Simulation summary

ZrHfSSe3 in #8 was studied in r2SCAN+D3(BJ), where its ΔHf equals -1.65 eV atom⁻¹.